{"compound": "RhSnTe", "space_group": "P2_1/c, #14", "method": "HSE06", "shortest distance from Rh to its first shell of neighbours [Å]": 2.596, "longest distance from Rh to its first shell of neighbours [Å]": 2.688}